First-principles data

PBE0@PBE gives the (100) face of ordered PbSe0.6Te0.4 in C2/m (t_film = 12.7 Å) an E_vac − E_CBM of 3.43 eV.